DFT results

Calculations on NpNi2Si2 [I4/mmm, No. 139] with r2SCAN yield a D(E) averaged from about 0.4 eV below to about 0.4 eV above EF of 0.996 states/eV per atom, a spin polarization near EF of -11.96 % and a maximum site-projected spin moment of 3.501 μB.

With r2SCAN, we obtain for Ti2BiSb [P2_1, No. 4] an average distance from Bi to its 13 nearest neighbors of 3.156 Å and an average distance from Sb to its 13 nearest neighbors of 3.145 Å.

Calculations on a B atom occupying a Si lattice site (site 1 of 2) in Ta2MoSi2C5 [P3m1, No. 156] (1 in every 8 substituted) with r2SCAN yield a substitution energy of 1.94 eV.

With PBEsol, we obtain for Cu2ZnGa2Se3S2 [Cm, No. 8] a median energy of optical transitions of 4.275 eV and an energy of mixing ΔE_mix (reference states: Cu2ZnGa2S5 and Cu2ZnGa2Se5, both in space group Cm) of -1.129 meV per atom.

Calculations on molybdenum oxytrichloride [C2, No. 5] with HSE06 yield a theoretical gap between the highest occupied and lowest unoccupied levels of 1.793 eV and a maximum site-projected spin moment of 0.836 μB.

Calculations on BaIrP [P2_13, No. 198] with HSE06 yield a D(E) averaged from about 0.4 eV below to about 0.4 eV above EF of 0.246 states/eV per atom.

Calculations on a neutral missing Se atom in Sb2SeTe2 [P2_1/m, No. 11] (40-atom supercell, referenced to the pure elements) with rVV10 yield an energy of formation of 1.41 eV.

Calculations on a neutral missing Ni atom (next to 5 Ni and 7 Pt) in Pt7Ni5 [P2/m, No. 10] (24-atom supercell) with HSE06 (remark: doubtful: the cells may be in different spin or electronic states, so their differences needn't come from the stated change) yield a D(E) averaged from about 0.4 eV below to about 0.4 eV above EF of 0.439 states/eV per atom, a spin polarization near EF of -16.41 %, a total magnetization of the cell of 13.68 μB and a maximum site-projected spin moment of 1.413 μB.